Within DFT (r2SCAN), the (20-21) surface of MnFeSi (P-62m) is found to have a surface energy σ of 2.10 J/m2.
Within DFT (r2SCAN), a (201) slab of ZrHf$_{5}$N$_{5}$ (#12) is found to have a surface energy σ of 2.04 J/m2.
Within r2SCAN+rVV10, a (31-2) slab of alpha-silver antimony disulfide (#15) is found to have a surface energy σ of 0.45 J/m2.
Within DFT (r2SCAN), a (100) slab of Ba$_{4}$Sb$_{2}$Te (#122) (remark: may be polar) is found to have a surface energy σ of 0.61 J/m2.
Within DFT (r2SCAN), a (11-2) slab of YNaCs$_{2}$Br$_{6}$ (#14) is found to have a surface energy σ of 0.19 J/m2.
A (210) slab of ScIn$_{3}$P$_{4}$O$_{16}$ (#115) was studied in DFT (r2SCAN), where its surface energy σ equals 0.90 J/m2.
A (102) slab of SnCd$_{6}$Se$_{4}$S$_{4}$ (#111) was studied in r2SCAN+rVV10, where its surface energy σ equals 0.63 J/m2.
A (0001) slab of AlGeSe (#166) was studied in r2SCAN+rVV10, where its surface energy σ equals 0.12 J/m2.
Within r2SCAN+rVV10, the (10-17) surface of NaIrS2 (R-3m) is found to have a surface energy σ of 0.91 J/m2.
A (021) slab of Pa$_{3}$LuN$_{4}$ (#65) was studied in DFT (r2SCAN), where its surface energy σ equals 1.68 J/m2.
A (001) slab of Nb$_{2}$AgSe$_{4}$ (#8) was studied in DFT (r2SCAN), where its surface energy σ equals 0.40 J/m2.
Within DFT (r2SCAN), a (100) slab of CoAsP (#14) (spin polarisation off) is found to have a surface energy σ of 1.18 J/m2.
Within DFT (r2SCAN), a (11-20) slab of SrSi$_{4}$O$_{9}$ (#188) is found to have a surface energy σ of 1.59 J/m2.
Within DFT (r2SCAN), a (001) slab of Ag$_{3}$SBr (silver sulfobromide) (#63) (remark: perhaps lowered by a distortion) is found to have a surface energy σ of 0.15 J/m2.
A (113) slab of SnCsTe$_{2}$ (#129) was studied in r2SCAN+rVV10 (remark: perhaps lowered by a distortion), where its surface energy σ equals 0.18 J/m2.
A (041) slab of TiGeTe$_{4}$ (#36) was studied in r2SCAN+rVV10, where its surface energy σ equals 0.27 J/m2.
Within DFT (r2SCAN), the (010) surface of Ta5GaSi3 (Pnma) is found to have a surface energy σ of 1.99 J/m2.
A (011) slab of Mo$_{7}$HfN$_{12}$ (#8) was studied in DFT (r2SCAN), where its surface energy σ equals 1.79 J/m2.
The (11-20) surface of Li2MoO4 (R-3) was studied in DFT (r2SCAN), where its surface energy σ equals 0.46 J/m2.
Within DFT (r2SCAN), a (10-1) slab of MoTa$_{2}$K$_{2}$TeO$_{12}$ (#5) is found to have a surface energy σ of 1.18 J/m2.
Within r2SCAN+rVV10, the (3-1-24) surface of skutterudite Sn3Ir2Te3 (R-3) is found to have a surface energy σ of 1.17 J/m2.
Within DFT (r2SCAN), a (11-22) slab of Bi$_{4}$CaSi$_{3}$O$_{13}$ (#173) (remark: perhaps lowered by a distortion) is found to have a surface energy σ of 1.03 J/m2.
The (100) surface of CaMnSiO5 (C2/c) was studied in DFT (r2SCAN), where its surface energy σ equals 0.91 J/m2.
The (021) surface of Cu3VSe2S2 (Cmm2) was studied in DFT (r2SCAN) (remark: may be polar), where its surface energy σ equals 0.63 J/m2.